Computed values

crystal & symmetry & case & method & remark & mean Fermi velocity [×10⁵ m/s] \\
\hline
L12 LaPd$_3$ & Pm$\bar{3}$m & r2SCAN-optimized geometry & PBEsol & - & 7.81 \\
Y$_3$AlC$_3$ & Pmma & r²SCAN geometry, b < a < c setting & HSE06 & without dispersion, so weakly bound layers or chains may lie too far apart & 6.18 \\
Bi2Ir2O7 & Fd-3m & r2SCAN structure & r2SCAN & - & 3.37 \\
TaFeP & Pnma & r²SCAN geometry, b < a < c setting & r2SCAN & - & 2.75 \\
LiCu$_2$Ge & Fm$\bar{3}$m & r2SCAN-optimized geometry & r2SCAN & - & 11.3 \\
LaRu2As2 & I4/mmm & r2SCAN structure & r²SCAN + spin-orbit coupling & - & 5.34 \\
hexagonal RhB & - & r2SCAN-optimized geometry & PBEsol & - & 8.27 \\
TaRuP & Pnma & r²SCAN geometry, b < a < c setting & HSE06 & - & 4.15 \\